With ωB97M-V//PBE0-D3(BJ), we obtain for the gas-phase reaction CH3NC(CH3)NCH2 → CH3C(N)NCH2 + CH3 (remark: not checked against measurements) a reaction enthalpy at 298 K of 317.4 kJ/mol. With HSE, we obtain for interstitial Ta in β-Si3N4 [P63/m] (charge +3, spin 1, about S6 symmetry, nucleus: Si with 4 N at 1.71 to 1.80 Å, 3.48 Å from the atom with the most spin, mean of 6 alike) a net spin on the atom (in its Voronoi cell) of 0.005 electrons, a net s spin on the atom (in its PAW sphere) of 0.002 electrons and a net p spin on the atom (in its PAW sphere) of 0.002 electrons. With PBEsol ΔSCF on HSE06 geometries, we obtain for an O atom (bonded to 2 Hf at 2.01 to 2.12 Å and 1 Al at 2.04 Å; 2.3 Å from the defect's centre; 1.0 Å into the amorphous HfO2 from the interface) at an O vacancy (charge 0; 1.0 Å into the amorphous Al2O3 from the interface) in a stack of amorphous HfO2 on an amorphous Al2O3 substrate (remark: atoms' shifts narrowly missed their lab check; one small model of the interface) a core-level O 1s binding-energy shift (relative to the mean line inside the amorphous HfO2 without the defect) of -0.08 eV, an initial-state part of the O 1s shift (relative to the mean line inside the amorphous HfO2 without the defect) of -0.07 eV and a final-state (screening) part of the O 1s shift (relative to the mean line inside the amorphous HfO2 without the defect) of -0.01 eV. With r²SCAN molecular dynamics, we obtain for a lattice Mg atom given an initial recoil energy in MgO [Fm-3m, #225] (6 O nearest neighbours, 184-atom supercell at 0 K, initial velocity ~3° from [110] and 43° from the vector to one of those neighbours, aimed to pass 0.1 Å from the Mg atom 3.0 Å ahead) a farthest excursion of the struck atom (after a recoil of 35.7 eV) of 3.11 Å. Calculations on the reaction C3H9OSi* + H* → C3H10OSi at a full inhibitor layer of (diethylamino)trimethylsilane (bound by SiMe3(NEt2) + H* → SiC3H9* + C4H11N; 2.7 per nm²) on amorphous Al2O3 with 7.2 OH/nm² (1.11 nm² of surface per supercell) with transition-state theory on rev-vdW-DF2//r²SCAN+rVV10 (remark: r2SCAN+rVV10 missed its lab check on layers' densities and losses; one patch of a glass that a learned potential made; the slab has a lower form) yield a log10 of the net rate per site in s⁻¹, ignoring competing reactions (150 °C) of 6.1, a log10 of the net rate per site in s⁻¹, ignoring competing reactions (250 °C) of 8.6, a log10 of the net rate per site in s⁻¹, ignoring competing reactions (350 °C) of 10.1 and a log10 of the net rate per site in s⁻¹, ignoring competing reactions (450 °C) of 10.9. With HSE06 on r²SCAN geometries, we obtain for a Ga atom (bonded to 4 O at 1.81 to 1.90 Å) in amorphous multicomponent oxide with In, Ga and Zn cations in a mole ratio of 1:1:2 (undefected host, quenched structure no. 2) (remark: such values missed their lab check; a learned potential made the glass) a quadrupole coupling C_Q of ⁷¹Ga of -24.1 MHz. With scalar-relativistic ωB97M-V, we obtain for a neutral Ca atom interacting with a neutral Sr atom in vacuum (lowest electronic state found, relative to the separated-atom limit) (remark: not checked against measurements) an interaction energy (0.6 Å apart) of 796.5 eV, an interaction energy (0.7 Å apart) of 501.4 eV, an interaction energy (0.8 Å apart) of 325.4 eV, an interaction energy (0.9 Å apart) of 213.9 eV, an interaction energy (1 Å apart) of 142.7 eV and an interaction energy (1.1 Å apart) of 98.78 eV. With HSE, we obtain for a phosphorus substitutional on nitrogen in InAl7N8 [Cm, #8] (ordered-alloy cell, site 2a, Al coordination number 4, mean interatomic distance to these Al atoms 1.94 Å) an emission width at 300 K (electron capture at charge +1) of 0.59 eV. With GGA-PBEsol, we obtain for O at the coincidence interface of Cu(111) with Ti(0001) (one solute atom per 0.66 nm², matched at 4:3 surface cells, rotated by 30°, Ti strained by -0.6% and -0.6%) (remark: the same calculation in r2SCAN missed its lab check; an idealized interface, with no sites tried inside the Ti; the conductor would break within itself first) a Rice-Wang change in the work of separation per solute atom (negative if embrittling) (solute on the Ti fracture surface) of -1.57 eV. Calculations on a C atom (in C5H4; bonded to 2 C, and to 3 Ru of the surface) of the adsorbed product of the step C5H5* → C5H4* + H* (earlier: Cp is adsorbed alone) on uncovered (0001) face of ruthenium (0.99 nm⁻² coverage) with r²SCAN+rVV10 (remark: the product may have lower forms) yield a bond length C-C of 1.48 Å, a shortest bond length C-Ru (to the surface) of 2.11 Å, a longest bond length C-Ru (to the surface) of 2.37 Å and a height above the adsorbate-free surface's top heavy atom of 1.7 Å. Calculations on the gas-phase reaction of Fe(PF3) with a free electron to produce Fe and the PF3⁻ anion with ωB97M-V//ωB97X-D3(BJ) (remark: not checked against measurements; a ground state's spin is unsure) yield a thermochemical threshold energy at 0 K of 0.13 eV. With r²SCAN with semicore states, we obtain for a Zn atom (bonded to 4 O at 1.87 to 2.10 Å) in amorphous multicomponent oxide with In, Ga and Zn cations in a mole ratio of 2:1:1 (undefected host, quenched structure no. 5) (remark: such values missed their lab check; a learned potential made the glass) a quadrupole coupling C_Q of ⁶⁷Zn of -21.7 MHz. Calculations on La3Nb2N6 [I4/mmm, #139] (at the r2SCAN equilibrium geometry) with r²SCAN yield a ballistic conductance per area (across the (001) plane) of 0.0360 ×10¹⁵ S/m², a ballistic conductance per area (across the (100) plane) of 0.248 ×10¹⁵ S/m², a ballistic conductance per area (across the (110) plane) of 0.265 ×10¹⁵ S/m², a ballistic conductance per area (across the (101) plane) of 0.243 ×10¹⁵ S/m² and a ballistic conductance per area (across the (111) plane) of 0.262 ×10¹⁵ S/m². Calculations on substitutional vanadium on an titanium site in a-TiN (averaged over sites) with r²SCAN (remark: a learned potential made the glass) yield a Bader charge of V of 1.40 e, a Bader volume of V of 10.2 Å³, a magnetic moment of V of 0.8 μB and a distance from V to its nearest atom of 1.95 Å. With harmonic transition-state theory on r²SCAN+rVV10//rev-vdW-DF2, we obtain for conversion of surface-bound cyclo[C(CH)CHCHCHCH] to cyclo[C(C)CHCHCHCH] by O adatoms, with OH* as co-product, on Ir(211) (remark: the same calculation in rev-vdW-DF2 missed its lab check on barriers) a log10 of the forward rate constant in s⁻¹ (200 °C, per site at unit coverages) of -0.6, a log10 of the forward rate constant in s⁻¹ (300 °C, per site at unit coverages) of 1.8, a log10 of the forward rate constant in s⁻¹ (400 °C, per site at unit coverages) of 3.5 and a log10 of the backward rate constant in s⁻¹ (300 °C, per site at unit coverages) of -1.3. Calculations on a C atom (bonded to 3 H and Al, and to Al of the surface) of intact adsorbed AlMe3 on clean (10-10) surface of AlN (1.08 nm⁻² coverage) with PBEsol ΔSCF on r²SCAN+rVV10 geometries (remark: not checked against measurements; at best metastable, as a reacted form is lower) yield a core-level C 1s binding-energy shift (relative to C bonded to 3 H and Al in gaseous AlMe3) of -0.65 eV. With r²SCAN, we obtain for an O atom (neighbours Ga at 1.83 Å (which has 4 O), Zn at 1.90 Å (4 O), Ga at 1.96 Å (3 O); 2.8 Å from the defect) at interstitial H (charge -1; as H on metal; nearest metals Ga at 1.5 Å, Ga at 3.6 Å, Ga at 3.6 Å and Zn at 3.9 Å) in reduced-density amorphous InGaZnO4 (ρ = 4.75 g cm⁻³) (remark: not checked against measurements; a learned potential made the glass; usually not the lowest form at this charge; without the cell's charged background, about 0.2 eV higher per unit of positive charge; with the core hole its sign may differ) an initial-state O 1s binding-energy shift (relative to its element's mean in the defect-free film) of 0.57 eV and an initial-state O 1s binding-energy shift (relative to the same atom without the defect) of -0.68 eV. With r²SCAN-D4//ωB97X-D3(BJ), we obtain for gaseous Ni(NH3) (name: amminenickel) (remark: not checked against measurements) an anion vertical detachment energy (the anion is in loosely held pieces) of 1.20 eV. Calculations on the gas-phase reaction ScCl3(NH3) → ScCl3 + NH3 with a collision-limit estimate on r²SCAN-D4//PBE0-D3(BJ) (remark: not checked against measurements) yield a log10 of an upper bound on the high-pressure rate constant in s⁻¹ (200 °C) of 0.2, a log10 of an upper bound on the high-pressure rate constant in s⁻¹ (300 °C) of 3.1 and a log10 of an upper bound on the high-pressure rate constant in s⁻¹ (400 °C) of 5.2. Calculations on O_i in a-Ga-Zn-O (Ga:Zn = 2:1) (where, in charge state 0, a peroxide bond joins an O lying 1.86 and 1.92 Å from two Ga atoms to an O lying 2.04 Å from Ga and 2.11 Å from Zn) with HISS (remark: a learned potential made the glass; not checked against measurements, and a related check on crystals missed; a single hole may be bound too weakly; one site in one model; a lower form of another sort isn't counted) yield an effective correlation energy U of -0.94 eV. With optB88-vdW//rev-vdW-DF2, we obtain for Ti(NH3)Cl* → Ti(HCl)(NH2)* on N/Ti-terminated TiN(100) (remark: the same calculation in rev-vdW-DF2 missed its lab check) an activation barrier from the adsorbed reactant of 1.87 eV. Calculations on the reaction Hf(N(CH3)2)(NH2)* → Hf(N(CH3)2)* + NH2* on Hf/N-terminated HfN(100) with rev-vdW-DF2 (remark: the program warned about an electronic state) yield a Hf-N distance in the transition state (breaking bond) of 3.22 Å, a magnitude of the transition state's imaginary frequency (rigid slab) of 148 cm-1, a net Bader charge on the adsorbate in the transition state of -0.61 e and a zero-point correction to the forward barrier of 0.00 eV. With transition-state theory on ωB97M-V//r²SCAN+rVV10, we obtain for the reaction O-H* + HfCp2Me2 → O-Hf(C5H5)2Me* + CH4 (HfCp2Me2 = bis(cyclopentadienyl)dimethylhafnium) at a full inhibitor layer of (dimethylamino)trimethylsilane (bound by SiMe3(NMe2) + H* → SiC3H9* + C2H7N; 2.5 per nm²), less one molecule per cell, on amorphous HfO2 with 6.7 OH/nm² (at a gas pressure of 10 Pa, in a 1.19 nm² simulation cell) (remark: not checked against measurements; one patch of a glass that a learned potential made; with estimated vibrations) a log10 of the net rate per site in s⁻¹, ignoring competing reactions (150 °C) of -5.5, a log10 of the net rate per site in s⁻¹, ignoring competing reactions (250 °C) of -4.8 and a log10 of the net rate per site in s⁻¹, ignoring competing reactions (350 °C) of -4.4. Calculations on an interstitial copper atom in TaC [Fm-3m, #225] with optB86b-vdW on r²SCAN geometries (remark: not checked against measurements) yield a solution energy (against bulk Cu) of 6.40 eV. With PW6B95-D3(BJ)//ωB97X-D3(BJ), we obtain for the reactant complex of the gas-phase abstraction In(CH3)3 + CH3 → In(CH2)(CH3)2 + CH4 (doublet) (remark: not checked against measurements) an enthalpy at 298 K relative to the separated reactants of -18.3 kJ/mol. Calculations on a surface In atom (bonded to 5 O, and to Cl of the adsorbate; 1.2 Å below the adsorbate-free surface's top heavy atom) beside the adsorbed product of the step MoO2Cl2 → MoO2Cl* + Cl* on uncovered (111) face of In2O3 in its bixbyite form (0.56 nm⁻² coverage) with HSE06 ΔSCF on r²SCAN+rVV10 geometries (remark: its lab check passed, but had no case like this; its calibration, in a metal, may not carry over; the product may have lower forms) yield a core-level In 3d5/2 binding energy (from the vacuum level of the adsorbate-free surface, calibrated to one measured line) of 449.74 eV. With RPBE//r²SCAN+rVV10, we obtain for the reaction HBr(g) → HBr(surface, split or whole) on (101) surface of anatase TiO2, initially clean, following adsorption of 2.6 HBr nm⁻² (periodic surface cell, 1.16 nm² in area) (remark: not checked against measurements) a mean reaction energy (from zero up to this coverage) of -0.48 eV and a mean reaction energy (from 1.7 per nm² up to this coverage) of -0.46 eV. Calculations on CH3CH2CH3* → CH3CHCH3* + H* on the Si-terminated tetragonal WSi2(112) surface with optB88-vdW//rev-vdW-DF2 (remark: not checked against measurements) yield a reaction energy (each species adsorbed separately) of -0.86 eV. Calculations on polar orthorhombic (Pca21) HfO2 with Al on 6.25% of the cation sites and compensating vacancies on 1.56% of the O sites ((001) film at +1% biaxial strain, one quasi-random Hf30Al2O63 cell, uniform polarization reversal through the tetragonal structure) with r²SCAN+rVV10 (remark: not checked against measurements; the tetragonal structure is no minimum here, so the path may pass by others) yield a switching barrier of 48.6 meV per formula unit, an energy of the reversed state relative to the start, with the dopants left in place of 36.1 meV per formula unit and a spontaneous polarization (half the charge switched along c) of 40.5 μC/cm². Calculations on O at the Cu(111)/β-Si3N4(0001) coincidence interface (areal solute density 1/0.50 nm⁻², commensurate 9:1 surface cells, θ = 0°, ε(Si3N4) = -0.3%, -0.3%) with r²SCAN (remark: not checked against measurements; an idealized interface, with no sites tried inside the Si3N4; the conductor would break within itself first; the fracture surfaces are metastable; includes a transfer of charge that parted faces wouldn't have) yield a free-surface segregation energy from an interstitial site in bulk Cu (negative if bound) (solute on the Si3N4 fracture surface) of -0.85 eV. With LAK on r²SCAN geometries, we obtain for an O atom (bonded to 3 In and 1 Ga at 1.95 to 2.22 Å) in amorphous In-Ga-Zn oxide (In:Ga:Zn = 10:1:1) (defect-free, quenched sample 3) (remark: such values missed their lab check; a learned potential made the glass) a quadrupole coupling C_Q of ¹⁷O of -3.01 MHz. With PBEsol on rescaled r²SCAN geometries, we obtain for oxygen diffusing interstitially in TiSi [Pnma, #62] (remark: not checked against measurements) a migration barrier for diffusion in three dimensions (without zero-point energy) of 1.38 eV and a migration barrier for diffusion in three dimensions (with zero-point energy from r2SCAN) of 1.39 eV.